At the r²SCAN level, N on C's site next to S on C's site in 4H-SiC in P63mc (4H polytype, charge +1, on the C site with 4 Si at 1.88 to 1.90 Å and the C site with 4 Si at 1.89 Å) (remark: such values missed their lab check; the frozen core may make Si's shifts 10 to 20% too large) shows a defect-induced change in the 2p binding energy of one silicon atom 1.6 Å from the center of the defect (initial-state model, relative to the perfect crystal) of 0.34 eV, an initial-state Si 2p core-level binding-energy shift relative to the perfect crystal, averaged over 2 atoms 2.4 Å from the defect center of 0.84 eV, an initial-state Si 2p core-level binding-energy shift relative to the perfect crystal, averaged over 2 atoms 2.6 Å from the defect center of 0.95 eV, a defect-induced change in the 2p binding energy of one silicon atom 3.2 Å from the center of the defect (initial-state model, relative to the perfect crystal) of 0.52 eV, a defect-induced change in the 2p binding energy of one silicon atom 3.6 Å from the center of the defect (initial-state model, relative to the perfect crystal) of 0.92 eV and a defect-induced change in the 2p binding energy of one silicon atom 4.4 Å from the center of the defect (initial-state model, relative to the perfect crystal) of 0.28 eV.
At the r²SCAN level, a Pt_Si center in β-trisilicon tetranitride in P6₃/m (q = -2) (remark: such values missed their lab check; the ground state's spin is unsure; the frozen core may make Si's shifts 10 to 20% too large) shows a defect-induced change in the 2p binding energy of one silicon atom 2.4 Å from the center of the defect (initial-state model, relative to the perfect crystal) of -1.39 eV, a defect-induced change in the 2p binding energy of one silicon atom 2.9 Å from the center of the defect (initial-state model, relative to the perfect crystal) of -1.14 eV, a defect-induced change in the 2p binding energy of one silicon atom 3.0 Å from the center of the defect (initial-state model, relative to the perfect crystal) of -1.35 eV, an initial-state Si 2p core-level binding-energy shift relative to the perfect crystal (single atom 3.1 Å from the defect center, lower value of the 2 inequivalent sites at that distance) of -1.18 eV, an initial-state Si 2p core-level shift (CLS, binding-energy scale) from pristine bulk for one atom in the shell 3.1 Å from the defect center, higher in value of the shell's 2 site classes of -1.00 eV and an initial-state Si 2p core-level binding-energy shift relative to the perfect crystal (single atom 3.3 Å from the defect center, lower value of the 2 inequivalent sites at that distance) of -1.57 eV.
According to r²SCAN, the Liᵢ–Ge_Si pair in alpha-quartz silicon(IV) oxide in P3₂21 (q = -1) (remark: such values missed their lab check) has a defect-induced change in the 2p binding energy of one silicon atom 3.4 Å from the center of the defect (initial-state model, relative to the perfect crystal) of -1.28 eV, a defect-induced change in the 2p binding energy of one silicon atom 3.5 Å from the center of the defect (initial-state model, relative to the perfect crystal) of -2.27 eV, a defect-induced change in the 1s binding energy of one oxygen atom 3.6 Å from the center of the defect (initial-state model, relative to the perfect crystal) of -0.81 eV, an initial-state O 1s core-level binding-energy shift relative to the perfect crystal (single atom 3.7 Å from the defect center, lower value of the 2 inequivalent sites at that distance) of -1.30 eV, an initial-state O 1s core-level shift (CLS, binding-energy scale) from pristine bulk for one atom in the shell 3.7 Å from the defect center, higher in value of the shell's 2 site classes of -0.84 eV and a defect-induced change in the 1s binding energy of one oxygen atom 4.1 Å from the center of the defect (initial-state model, relative to the perfect crystal) of -0.53 eV.
At the r²SCAN level, the Sn_Si–Pt_Si pair in diamond cubic elemental silicon (q = 0) (remark: such values missed their lab check; the ground state's spin is unsure; one k-point can split like atoms by about 0.3 eV; the frozen core may make Si's shifts 10 to 20% too large) shows a defect-induced change in the 2p binding energy of one silicon atom 5.1 Å from the center of the defect (initial-state model, relative to the perfect crystal) of 0.10 eV.